DFT results

Task: estimate the r2SCAN meta-GGA result for PdNiAg₂ in Pmmm, No. 47 ((010) biaxial strain, ε = -0.8%) (remark: doubtful).
Answer: density of states within about 0.2 eV of the Fermi level 0.709 states/eV per atom and spin polarisation near the Fermi level -58.00 %

Task: estimate the DFT (PBEsol) result for a two-dimensional structure of TiVS₄ (constrained to the HfVS₄ lattice).
Answer: density of states within about 0.2 eV of the Fermi level 0.555 states/eV per atom, spin polarisation near the Fermi level 92.21 % and largest spin moment on one atom 0.971 μB

Q: What does DFT (PBEsol) give for Sc2PBr in Fmmm (at 3 GPa)?
A: The density of states within about 0.2 eV of the Fermi level is 0.569 states/eV per atom.

Q: What does DFT (PBE) give for Ti₄MoN₅ in C2/m, No. 12 (-3% biaxial (001) strain at constant perpendicular cell length)?
A: The density of states within about 0.2 eV of the Fermi level is 0.358 states/eV per atom.